{"formula": "V4Fe3CoPt2Ni6", "sg": "No. 5", "xc": "DFT (r2SCAN)", "density of electronic states g(E) within roughly 0.4 eV on either side of the Fermi level [states/eV per atom]": 0.741, "DOS spin polarization near E_F [%]": -8.89, "highest spin magnetic moment among all atomic sites [Bohr magnetons]": 3.087, "energy of mixing ΔE_mix (reference states: V2Fe2PtNi3 and V2Co2PtNi3, both in space group I4mm) [meV atom⁻¹]": -14.22}
{"formula": "4H(b)-TaSe2", "xc": "HSE06+D3(BJ)", "density of electronic states g(E) within roughly 0.4 eV on either side of the Fermi level [states/eV per atom]": 0.452}
{"formula": "CaAu2Ge2", "sg": "I4/mmm", "xc": "BEEF-vdW", "density of electronic states g(E) within roughly 0.4 eV on either side of the Fermi level [states/eV per atom]": 0.316}
{"formula": "Ca2Pt3Cu", "sg": "No. 166", "xc": "DFT (LDA)", "density of electronic states g(E) within roughly 0.4 eV on either side of the Fermi level [states/eV per atom]": 0.499}
{"formula": "Ti3Zn3N", "sg": "No. 227", "xc": "MS-B86bl", "density of electronic states g(E) within roughly 0.4 eV on either side of the Fermi level [states/eV per atom]": 0.693}
{"formula": "Cu3FeS4", "sg": "No. 121", "xc": "DFT (LDA)", "density of electronic states g(E) within roughly 0.4 eV on either side of the Fermi level [states/eV per atom]": 0.632, "DOS spin polarization near E_F [%]": 20.89, "highest spin magnetic moment among all atomic sites [Bohr magnetons]": 2.738}
{"formula": "YRu2GeP", "sg": "I4mm", "case": "neutral Ge vacancy, 25-atom cell", "xc": "hybrid DFT (HSE06)", "density of electronic states g(E) within roughly 0.4 eV on either side of the Fermi level [states/eV per atom]": 0.405}
{"formula": "BaCaPt2Ga2", "sg": "No. 164", "case": "neutral Ca vacancy (V_{Ca}), 24-atom cell", "xc": "DFT (r2SCAN)", "density of electronic states g(E) within roughly 0.4 eV on either side of the Fermi level [states/eV per atom]": 0.544}
{"formula": "Mg6ZnIn2", "sg": "No. 189", "xc": "DFT (r2SCAN)", "density of electronic states g(E) within roughly 0.4 eV on either side of the Fermi level [states/eV per atom]": 0.368}
{"formula": "A15 Nb3Au", "case": "Sb replacing Nb (Sb_{Nb}), 4.17% Sb", "xc": "DFT (r2SCAN)", "density of electronic states g(E) within roughly 0.4 eV on either side of the Fermi level [states/eV per atom]": 1.030}
{"formula": "Ti3NbGe5Si3", "sg": "No. 3", "case": "Cu replacing Ge (Cu_{Ge}) (next to 4 Ge, 1 Nb, 5 Si and 4 Ti), 1 in 15", "xc": "optB86b-vdW", "density of electronic states g(E) within roughly 0.4 eV on either side of the Fermi level [states/eV per atom]": 0.398}
{"formula": "Ir2B3", "sg": "P63/mmc", "xc": "hybrid DFT (HSE06)", "density of electronic states g(E) within roughly 0.4 eV on either side of the Fermi level [states/eV per atom]": 0.191}
{"formula": "Pt3In7", "sg": "No. 229", "case": "vanadium replacing In (4-fold site), 1 in 28", "xc": "DFT (r2SCAN)", "density of electronic states g(E) within roughly 0.4 eV on either side of the Fermi level [states/eV per atom]": 0.318, "DOS spin polarization near E_F [%]": 17.29, "highest spin magnetic moment among all atomic sites [Bohr magnetons]": 2.736}
{"formula": "In4BiTe3", "sg": "I4/mmm", "xc": "DFT-PBEsol", "density of electronic states g(E) within roughly 0.4 eV on either side of the Fermi level [states/eV per atom]": 0.360}
{"formula": "NbPt12Zn3", "sg": "No. 123", "case": "neutral Pt on the Zn site (Pt_{Zn}) (site 2 of 2), 32-atom cell", "xc": "DFT (r2SCAN)", "density of electronic states g(E) within roughly 0.4 eV on either side of the Fermi level [states/eV per atom]": 0.729}
{"formula": "Cr3GaC", "sg": "No. 63", "xc": "optPBE-vdW", "density of electronic states g(E) within roughly 0.4 eV on either side of the Fermi level [states/eV per atom]": 1.042, "highest spin magnetic moment among all atomic sites [Bohr magnetons]": 0.001}
{"formula": "Mg2Tl", "sg": "P31m", "case": "neutral H interstitial, 54-atom cell", "xc": "DFT-PBEsol", "density of electronic states g(E) within roughly 0.4 eV on either side of the Fermi level [states/eV per atom]": 0.367}
{"formula": "Hf2NbGe", "sg": "P4/mmm", "xc": "AM05", "density of electronic states g(E) within roughly 0.4 eV on either side of the Fermi level [states/eV per atom]": 0.760}
{"formula": "Nb3AuN", "sg": "No. 166", "xc": "DFT-PBEsol", "density of electronic states g(E) within roughly 0.4 eV on either side of the Fermi level [states/eV per atom]": 0.739}
{"formula": "YNiP", "sg": "P63/mmc", "case": "neutral P vacancy, 36-atom cell", "xc": "DFT-PBEsol", "density of electronic states g(E) within roughly 0.4 eV on either side of the Fermi level [states/eV per atom]": 0.485}
{"formula": "La3IrAu", "sg": "No. 63", "case": "neutral Ir on the La site (Ir_{La}) (4-fold site), 30-atom cell", "xc": "optB88-vdW", "density of electronic states g(E) within roughly 0.4 eV on either side of the Fermi level [states/eV per atom]": 0.896}
{"formula": "Sc6CuTe2", "sg": "No. 189", "xc": "DFT-PBEsol", "density of electronic states g(E) within roughly 0.4 eV on either side of the Fermi level [states/eV per atom]": 1.121}
{"formula": "Ta4AlGe", "sg": "No. 97", "case": "As replacing Ge (As_{Ge}), 1 in 4", "xc": "r2SCAN+SOC", "density of electronic states g(E) within roughly 0.4 eV on either side of the Fermi level [states/eV per atom]": 0.541}
{"formula": "Sn2GeSi2C", "sg": "No. 8", "xc": "DFT (LDA)", "density of electronic states g(E) within roughly 0.4 eV on either side of the Fermi level [states/eV per atom]": 0.169}
{"formula": "Cu3Au-type PdCu3", "xc": "hybrid DFT (HSE06)", "density of electronic states g(E) within roughly 0.4 eV on either side of the Fermi level [states/eV per atom]": 0.250}
{"formula": "Pt5AgZn6", "sg": "Cmmm", "xc": "DFT-PBEsol", "density of electronic states g(E) within roughly 0.4 eV on either side of the Fermi level [states/eV per atom]": 0.220}
{"formula": "Zr2TiIn", "sg": "No. 123", "case": "Ta replacing Zr (Ta_{Zr}), 1 in 16", "xc": "DFT (r2SCAN)", "density of electronic states g(E) within roughly 0.4 eV on either side of the Fermi level [states/eV per atom]": 1.047}
{"formula": "Ta5Al3", "sg": "Fmmm", "xc": "r2SCAN+rVV10+SOC", "density of electronic states g(E) within roughly 0.4 eV on either side of the Fermi level [states/eV per atom]": 0.480}
{"formula": "Ru2Al3", "sg": "No. 139", "case": "Pb replacing Ru (Pb_{Ru}), 1 in 18", "xc": "DFT (LDA)", "density of electronic states g(E) within roughly 0.4 eV on either side of the Fermi level [states/eV per atom]": 0.258}
{"formula": "Hf6Ti6Al3In", "sg": "No. 42", "xc": "MS-PBEl", "density of electronic states g(E) within roughly 0.4 eV on either side of the Fermi level [states/eV per atom]": 0.938}
{"formula": "Ag2CuAlSe4", "sg": "No. 82", "case": "In replacing Cu (In_{Cu}), 1 in 4", "xc": "EV93", "density of electronic states g(E) within roughly 0.4 eV on either side of the Fermi level [states/eV per atom]": 0.553}
{"formula": "Sr2CuO3", "sg": "No. 71", "xc": "DFT (LDA)", "density of electronic states g(E) within roughly 0.4 eV on either side of the Fermi level [states/eV per atom]": 0.130}